Calculated properties

derived from HSE06, and from the study of a defect (r²SCAN, against HSE06's band edges) run on BaSi3O7 (space group #14), H_i finished: H⁺ formation energy at the hydrogen donor level = 1.94 eV
derived from HSE06, and from the study of a defect (r²SCAN, against HSE06's band edges, with one trapped carrier's self-interaction removed), and from the study of a defect (r²SCAN, against HSE06's band edges) run on BaTi3O7 (space group C2/c), interstitial H finished: H⁺ formation energy at the hydrogen donor level = 1.26 eV
derived from HSE06, and from the study of a defect (r²SCAN, against HSE06's band edges) run on TaRb3O4 (space group #62), H_i finished: H⁺ formation energy at the hydrogen donor level = 1.53 eV
derived from HSE06, and from the study of a defect (r²SCAN, against HSE06's band edges) run on wollastonite (CaSiO3) (space group #2), H_i finished: H⁺ formation energy at the hydrogen donor level = 2.19 eV
derived from HSE06, and from the study of a defect (r²SCAN, against HSE06's band edges, with one trapped carrier's self-interaction removed), and from the study of a defect (r²SCAN, against HSE06's band edges) run on Zn2TiO4 (space group Imma), interstitial H finished: H⁺ formation energy at the hydrogen donor level = 1.71 eV
derived from HSE06, and from the study of a defect (r²SCAN, against HSE06's band edges) run on vaterite-type ErBO3 (space group #15), H_i (remark: 4f levels left out) finished: H⁺ formation energy at the hydrogen donor level = 2.32 eV